First-principles data

Calculations on Y4GeTeS2 (P2/m) with r2SCAN yield an avg. Bader vol. (Y) of 16.1 Å3, an avg. Bader vol. (Ge) of 34.3 Å3, an avg. Bader vol. (Te) of 37.7 Å3 and an avg. Bader vol. (S) of 29.2 Å3. Calculations on BaSmCuS3 (barium samarium copper sulfide) (Cmcm, No. 63) with r2SCAN yield an avg. Bader vol. (Ba) of 26.3 Å3, an avg. Bader vol. (Sm) of 17.2 Å3, an avg. Bader vol. (Cu) of 13.7 Å3 and an avg. Bader vol. (S) of 28.8 Å3. With r2SCAN, we obtain for LaSc2Cu6 intermetallic (P6/mmm, No. 191) an avg. Bader vol. (La) of 20.2 Å3, an avg. Bader vol. (Sc) of 11.8 Å3 and an avg. Bader vol. (Cu) of 18.3 Å3. Calculations on Cu2HgSnTe2S2 (Fmm2, No. 42) with r2SCAN+rVV10 yield an avg. Bader vol. (Cu) of 15.5 Å3, an avg. Bader vol. (Hg) of 26.4 Å3, an avg. Bader vol. (Sn) of 22.5 Å3, an avg. Bader vol. (Te) of 35.2 Å3 and an avg. Bader vol. (S) of 25.6 Å3.